DFT results

crystal, symmetry, case, theory, result
Hf₃C₂O, P-3m1, spin-orbit: if heavy, "the Boltzmann equation for a metal (on r²SCAN's electron-phonon coupling, with PBEsol's spin-orbit correction)", "phonon contribution to the electrical resistivity at 300 K 21.44 μΩ·cm; r2SCAN electron-phonon resistivity at 300 K in the lowest-resistivity direction, including any SOC correction 15.60 μΩ·cm; resistivity anisotropy ρ_max/ρ_min (r2SCAN, with any spin-orbit correction) 5.46; conduction-electron mean free path at 300 K calculated with r2SCAN plus any correction for spin-orbit interaction 8.8 nm; τ_Drude (300 K, r2SCAN, SOC-corrected where applicable) 9.5 fs; electrical resistivity of a square nanowire 8 nm wide at 300 K (r2SCAN, with any SOC correction) 28.3 μΩ·cm"
CuCo₃, Pm-3m, -, "phonons alone in PBEsol, with the spins held in order, at 300 K", phonon contribution to the electrical resistivity at 300 K 3.24 μΩ·cm; phonon-limited electron mean free path at 300 K 41.1 nm
L21 AlCu₂Sc, -, spin-orbit: if heavy, "phonons alone in r²SCAN, at 300 K", phonon contribution to the electrical resistivity at 300 K 13.41 μΩ·cm; conduction-electron mean free path at 300 K calculated with r2SCAN plus any correction for spin-orbit interaction 10.2 nm
AlCo₂Fe₃, P4/mmm, -, "phonons alone in PBEsol, with the spins held in order, at 300 K", phonon contribution to the electrical resistivity at 300 K 11.40 μΩ·cm; phonon-limited electron mean free path at 300 K 15.3 nm